Simulation summary

Compound, System, Functional, Remark, Energy to detach one atom as an isolated adatom [eV]
Ir_6/MgO(100) (clean surface), "lowest-energy structure found, unreacted with the surface", PBEsol, "the same calculation in r2SCAN+rVV10 missed its lab check; a larger cell may hold a lower, longer shape; the program warned about an electronic state", 4.60